DFT results

Within SevenNet-0 (machine-learned potential), the TaLaCa2O6 (010) surface (space group C2/m) (11.7 Å thick) is found to have a surface energy of 0.78 J/m2.
Within r²SCAN, V2W (space group Fd-3m) is found to have a lattice constant a of 6.960 Å.